Calculated properties

hybrid DFT (HSE06) gives RbYO2 (P63/mmc) a net spin moment of 0.00 μB per atom. hybrid DFT (HSE06) predicts that Ba3AsN (P6_3/mmc) has a net spin moment of 0.00 μB per atom. HSE06+D3 gives ZrLiCl4 (P2/m) a net spin moment of 0.00 μB per atom. DFT (r2SCAN) gives Pb2GeS4 (Ibam) a net spin moment of 0.00 μB per atom.